DFT results

[r²SCAN+rVV10] LaPt2(110) (Fd-3m)/CaF2(110) (Fm-3m) interface: shortest distance across = 2.42 Å, interface dipole = 1.57 eV
[r²SCAN+rVV10] Fm-3m Ag(111) on Pca21 HfO2(210): shortest distance across = 2.42 Å, interface dipole = 0.369 eV
[r²SCAN+rVV10] MgAg(110) (Pm-3m)/CdF2(110) (Fm-3m) interface, coincidence cell 2: shortest distance across = 1.89 Å, interface dipole = 0.532 eV
[r²SCAN+rVV10] I4mm Pb2ZrTiO6(110) [perovskite (100)] on P-3m1 CaMg2Sb2(0001): shortest distance across = 2.02 Å